DFT results

| formula | symmetry | case | method | result |
|---|---|---|---|---|
| orthorhombic Na2Al2PoTe3 | Fmm2 | - | PET-MAD-S 1.6 (machine-learned potential) | shear modulus (Hill average) 8.44 GPa; Young's modulus (Hill average) 22.74 GPa; highest zone-centre vibration of the computed cell 346.0 cm⁻¹; energy of mixing from NaAlPo2 and NaAlTe2 in the I4/mcm structure 3.863 meV/atom; Poisson's ratio (Hill average) 0.347; longitudinal speed of sound in a polycrystal 2.741 km/s |
| rhombohedral Cr2MoRu | R-3m | - | HSE06 | formation energy 0.70 eV/atom |
| NaLiCuPS4 | I-4 | +1.6% biaxial strain in the (001) plane, other dimensions held | PBEsol | energy relative to the unstrained cell 3.225 meV/atom; mean in-plane stress, positive in tension 1.617 GPa |
| LuTeF | R-3m | - | PET-MAD-S 1.6 (machine-learned potential) | shear modulus (Hill average) 29.55 GPa; Young's modulus (Hill average) 76.90 GPa; elastic constant C11 111.5 GPa; elastic constant C12 41.38 GPa; elastic constant C13 31.91 GPa; elastic constant C33 150.2 GPa |